Computed values

1. Ca<sub>6</sub>Mg<sub>5</sub>Al in Immm, #71: PBEsol+D3(BJ) density of states within about 0.4 eV of the Fermi level 0.761 states/eV per atom
2. (010)-oriented ZrRhAs surface in Pnma, #62, thickness t = 7.8 Å: r²SCAN work function 4.22 eV